{"formula": "β-thallium(I) tellurite", "xc": "r²SCAN+rVV10", "CB effective mass mn* within the layers [m0]": 1.2, "electron density-of-states effective mass [m0]": 2.3, "conduction band effective density of states Nc at 300 K [cm^-3]": 8.7e+19, "energy difference between the first and second conduction bands [eV]": 0.00, "mh* [m0]": 2.6, "in-plane mh* [m0]": 3.3}
{"formula": "C6H8CdN10O4", "sg": "C2/c", "xc": "r²SCAN+rVV10", "CB effective mass mn* within the layers [m0]": 23, "electron density-of-states effective mass [m0]": 16, "conduction band effective density of states Nc at 300 K [cm^-3]": 1.6e+21, "energy difference between the first and second conduction bands [eV]": 0.00, "mh* [m0]": 12, "in-plane mh* [m0]": 8.4}